First-principles data

Compound	Space group	Functional	Mean distance from the Rb site to its 6 nearest neighbours [Å]
RbLiMn3O6	C2	PBEsol	2.632